Crystal; Symmetry; Functional; Cell volume per atom [Å³/atom]
monoclinic In₂K₂Sb₂O; C2/m; r2SCAN+rVV10; 29